PBEsol gives titanium at the Σ9 (114)[11̄0] symmetric tilt grain boundary in fcc copper (area per solute atom of 1.08 nm²) (remark: only its sign in r2SCAN was checked against measurements) a Δ(2γ_int) per solute atom in the Rice-Wang model, solute at its most stable site on either fracture surface (negative = embrittling) of 0.25 eV. PBEsol gives Ni at the Σ5 (310)[001] symmetric tilt grain boundary in fcc Rh (one solute atom per 0.91 nm²) (remark: only its sign in r2SCAN was checked against measurements) a Δ(2γ_int) per solute atom in the Rice-Wang model, solute at its most stable site on either fracture surface (negative = embrittling) of -0.21 eV. RPBE predicts that H at the Mo/TaN coincidence phase boundary, (110) plane of Mo against the N-terminated (0001) plane of WC-type TaN (1 solute per 1.05 nm², 15:14 surface unit cell match, twist angle 0.4°, TaN strain 1.4% and -0.7%) (remark: the same calculation in r2SCAN missed its lab check; an idealized interface, with no sites tried inside the TaN; the fracture surfaces are metastable) has an effect of solute on work of separation, per solute atom, Rice-Wang (positive = cohesion-enhancing, negative = embrittling), TaN-side fracture surface carrying the solute of -0.99 eV. r2SCAN predicts that the Si_Al substitution at the CSL Σ7 (321)[1̄11] symmetric tilt boundary in NiAl (CsCl structure) (area per solute atom of 0.92 nm²) (remark: not checked against measurements) has a change in Griffith work of interfacial separation per solute atom (Rice-Wang, negative if embrittling), solute kept at the site where cleavage finds it of 0.19 eV, a segregation-induced change in ideal work of fracture per unit area, solute staying at its as-cleaved site of 0.03 J/m2 and a surface segregation energy from a substitutional site in bulk NiAl, solute left at its as-cleaved site (negative if bound) of -0.35 eV. RPBE predicts that interstitial H at the coincidence interface of C54 TiSi2(001) with Ru(0001) (1 solute atom per 0.79 nm², 1:3 surface cell match, 29.9° rotation, Ru strained by 2% and 1.4%, a < b < c setting) (remark: the same calculation in r2SCAN missed its lab check; an idealized interface, with no sites tried inside the Ru; the conductor would break within itself first) has an effect of solute on work of separation, per solute atom, Rice-Wang (positive = cohesion-enhancing, negative = embrittling), TiSi₂-side fracture surface carrying the solute of -0.66 eV. r2SCAN predicts that Cl substituting for Ni at the metastable form of the coincidence interface of Si-terminated NiSi2(111) with O-terminated α-quartz SiO2(0001) (one solute atom per 0.88 nm², matched at 7:4 surface cells, rotated by 19.1°, SiO2 strained by 2.4% and 2.4%) (remark: this method missed its lab check; an idealized interface, with no sites tried inside the SiO2; the partner has distorted; the clean interface may be only metastable; a lower, rearranged form isn't counted; the fracture surfaces are metastable; the conductor would break within itself first; the bare oxygen-rich face may have a lower form) has an effect of solute on work of separation, per solute atom, Rice-Wang (positive = cohesion-enhancing, negative = embrittling), NiSi₂-side fracture surface carrying the solute of -1.51 eV and a change in work of separation per unit area, solute on the NiSi₂ fracture surface of -0.28 J/m2. RPBE predicts that B substituting for Si at the metastable form of the coincidence interface of C54 TiSi2(001) with N-terminated wurtzite AlN(000-1) (one solute atom per 0.79 nm², matched at 4:9 surface cells, rotated by 0.1°, AlN strained by 2.5% and 1.9%, with a the shortest axis and c the longest) (remark: the same calculation in r2SCAN missed its lab check; an idealized interface, with no sites tried inside the AlN; the clean interface may be only metastable; the conductor would break within itself first) has an effect of solute on work of separation, per solute atom, Rice-Wang (positive = cohesion-enhancing, negative = embrittling), TiSi₂-side fracture surface carrying the solute of -0.24 eV. RPBE predicts that interstitial C at the Σ9 (221)[11̄0] symmetric tilt grain boundary in CsCl-type RuAl (area per solute atom of 0.80 nm²) (remark: not checked against measurements) has a Δ(2γ_int) per solute atom in the Rice-Wang model, solute at its most stable site on either fracture surface (negative = embrittling) of -0.86 eV. r2SCAN gives Zr at the coincidence interface of Cu(111) with Si-terminated 3C-SiC(111) (one solute atom per 0.72 nm², matched at 13:9 surface cells, rotated by 13.9°, SiC strained by -1.4% and -1.4%) (remark: this method missed its lab check; an idealized interface, with no sites tried inside the SiC; the conductor would break within itself first) a solute-induced change in the work of separation per solute atom in the Rice-Wang model, solute on the Cu side after fracture (negative = embrittling) of 0.70 eV and a solute-induced change in work of separation, with the solute on the Cu side after fracture of 0.16 J/m2. PBEsol predicts that the (011) twin boundary of C54 TiSi₂ with an interstitial O atom (one impurity atom per 1.13 nm², a being the shortest cell edge and c the longest) (remark: not checked against measurements) has a Δ(2γ_int) per solute atom in the Rice-Wang model, solute at its most stable site on either fracture surface (negative = embrittling) of -3.07 eV. RPBE predicts that interstitial C at the Σ5 (210)[001] symmetric tilt grain boundary in L12 Al₃Sc (area per solute atom of 1.12 nm²) (remark: not checked against measurements) has a Δ(2γ_int) per solute atom in the Rice-Wang model, solute at its most stable site on either fracture surface (negative = embrittling) of -0.58 eV. r2SCAN predicts that H impurity at the coincidence-matched Ru(0001)/Ta(110) (bcc) heterointerface (solute coverage 1 atom per 0.76 nm², 6:5 coincidence cell, 19.5° rotation, Ta strained 0.2% and -1.8%) (remark: this method missed its lab check; an idealized interface, with no sites tried inside the Ta; the conductor would break within itself first) has a solute-induced change in the work of separation per solute atom in the Rice-Wang model, solute on the Ta side after fracture (negative = embrittling) of -0.75 eV and a solute-induced change in work of separation, with the solute on the Ta side after fracture of -0.16 J/m2. PBEsol gives Cl replacing Ni at the (110) twin boundary in NiSi with the MnP structure (area per solute atom of 0.68 nm²) (remark: not checked against measurements; the fracture surfaces are metastable) a Δ(2γ_int) per solute atom in the Rice-Wang model, solute at its most stable site on either fracture surface (negative = embrittling) of -5.41 eV. RPBE gives Co at the Σ11 (113)[1-10] symmetric tilt grain boundary in fcc Ir (one solute atom per 0.86 nm²) (remark: only its sign in r2SCAN was checked against measurements) a change in Griffith work of interfacial separation per solute atom (Rice-Wang, negative if embrittling), solute kept at the site where cleavage finds it of -0.07 eV. PBEsol predicts that S in place of Ru at the RuAl(110) / TiN(111) (N-terminated) coincidence interface (1 solute per 1.64 nm², 13:21 surface unit cell match, twist angle 11.3°, TiN strain 1.7% and -1.2%) (remark: the same calculation in r2SCAN missed its lab check; an idealized interface, with no sites tried inside the TiN) has an effect of solute on work of separation, per solute atom, Rice-Wang (positive = cohesion-enhancing, negative = embrittling), RuAl-side fracture surface carrying the solute of -1.25 eV. r2SCAN gives C at the Σ7 (321)/[1̄11] symmetric tilt GB in bcc Mo (area per solute atom of 0.93 nm²) (remark: only its sign was checked against measurements) a Δ(2γ_int) per solute atom in the Rice-Wang model, solute at its most stable site on either fracture surface (negative = embrittling) of 0.25 eV and a ΔW_sep per unit area with the solute on its preferred fracture surface, at the most stable site of 0.04 J/m2. r2SCAN predicts that Cl occupying Ru sites at the coincidence-lattice interface of RuAl(110) against Ta-terminated TaN(0001) (WC structure) (1 solute per 1.51 nm², 6:10 surface unit cell match, twist angle 24.7°, TaN strain 1.6% and -0.5%) (remark: this method missed its lab check; an idealized interface, with no sites tried inside the TaN; the host has moments that may be an artifact; the conductor would break within itself first) has an effect of solute on work of separation, per solute atom, Rice-Wang (positive = cohesion-enhancing, negative = embrittling), RuAl-side fracture surface carrying the solute of -4.14 eV and a change in work of separation per unit area, solute on the RuAl fracture surface of -0.44 J/m2. RPBE gives chlorine at the coherent Ir(111)//Ru(0001) interphase boundary (solute coverage 1 atom per 0.77 nm², 1:1 coincidence cell, 0° rotation, Ru strained 0.5% and 0.5%) (remark: the same calculation in r2SCAN missed its lab check; an idealized interface, with no sites tried inside the Ru; the conductor would break within itself first) a solute-induced change in the work of separation per solute atom in the Rice-Wang model, solute on the Ru side after fracture (negative = embrittling) of -6.05 eV. r2SCAN gives interstitial O at the Si-terminated CoSi₂(111)/Si-terminated 3C-SiC(111) coincidence interface (1 solute per 1.10 nm², 9:13 surface unit cell match, twist angle 13.9°, SiC strain 1.5% and 1.5%) (remark: this method missed its lab check; an idealized interface, with no sites tried inside the SiC) an effect of solute on work of separation, per solute atom, Rice-Wang (positive = cohesion-enhancing, negative = embrittling), CoSi₂-side fracture surface carrying the solute of 0.33 eV and a change in work of separation per unit area, solute on the CoSi₂ fracture surface of 0.05 J/m2. r2SCAN gives Si substituting for Al at the Σ3 (111)[1-10] symmetric tilt grain boundary in CsCl-type RhAl (one solute atom per 0.61 nm²) (remark: not checked against measurements; the fracture surfaces are metastable) a Δ(2γ_int) per solute atom in the Rice-Wang model, solute at its most stable site on either fracture surface (negative = embrittling) of -0.62 eV, a ΔW_sep per unit area with the solute on its preferred fracture surface, at the most stable site of -0.16 J/m2 and a free-surface segregation energy ΔE_seg^FS in RhAl, relative to the solute on a substitutional bulk site, for the most stable site on either fracture surface (negative = segregation favored) of -1.29 eV. PBEsol predicts that silver at the coincidence-lattice interface between the (001) faces of Mo and TiN (1 solute per 0.79 nm², 8:9 surface unit cell match, twist angle 45°, TiN strain -0.7% and -0.7%) (remark: the same calculation in r2SCAN missed its lab check; an idealized interface, with no sites tried inside the TiN) has a solute-induced change in the work of separation per solute atom in the Rice-Wang model, solute on the Mo side after fracture (negative = embrittling) of -0.17 eV. PBEsol gives interstitial B at the Σ5 (310)[001] symmetric tilt grain boundary in θ-CuAl2 (area per solute atom of 0.91 nm²) (remark: not checked against measurements) a change in Griffith work of interfacial separation per solute atom (Rice-Wang, negative if embrittling), solute kept at the site where cleavage finds it of -0.18 eV. r2SCAN predicts that W at the hcp Ru Σ13 (314̄0)[0001] symmetric tilt boundary (area per solute atom of 0.83 nm²) (remark: only its sign was checked against measurements; the host has moments that may be an artifact) has a change in Griffith work of interfacial separation per solute atom (Rice-Wang, negative if embrittling), solute kept at the site where cleavage finds it of 0.55 eV and a segregation-induced change in ideal work of fracture per unit area, solute staying at its as-cleaved site of 0.11 J/m2. RPBE gives Al at the Cu(111)/β-Si₃N₄(0001) coincidence interface (1 solute per 0.50 nm², 9:1 surface unit cell match, twist angle 0°, Si₃N₄ strain -0.3% and -0.3%) (remark: the same calculation in r2SCAN missed its lab check; an idealized interface, with no sites tried inside the Si3N4; the conductor would break within itself first; the fracture surfaces are metastable) a solute-induced change in the work of separation per solute atom in the Rice-Wang model, solute on the Cu side after fracture (negative = embrittling) of 0.48 eV.